First-principles data

PBEsol predicts that ScInS2 in P63/mmc (remark: doubtful: the gap is so narrow that the bands may be inverted) has a hole effective mass mh* harmonically averaged over directions of 0.257 m0.
r2SCAN predicts that CsKH2Br4 in I422 (remark: doubtful) has a hole effective mass mh* harmonically averaged over directions of 1.177 m0.
PBEsol predicts that Fr2MoAgCl6 in Fm-3m (keeping the Fr2MoAgBr6 lattice) has a lowest zone-center optical phonon frequency (negative if imaginary) of -33.01 cm-1.
TM predicts that HfTi2SiC4 in P3m1 (+1.6% biaxial strain parallel to (0001)) has an atomic volume of 13 Å3/atom.